DFT results

am-InGaZnO₄, Ga atom (bonded to 4 O; 3.20 Å from the defect) at an O vacancy holding one H (charge +1; as H on metal; the missing O was bonded to 1 Ga and 2 Zn; nearest metals Ga at 1.7 Å, Zn at 2.2 Å, Zn at 2.3 Å, Ga at 3.2 Å and Ga at 3.4 Å) by HSE06 on r2SCAN geometries (remark: such values missed their lab check; a learned potential made the glass) → quadrupole coupling C_Q of ⁷¹Ga -28.5 MHz